YScSb(100) surface [P4/nmm, #129], 4.3 Å thick layer by MS-PBEl => electronic density of states near the Fermi level (within about 0.2 eV) 1.441 states/eV per atom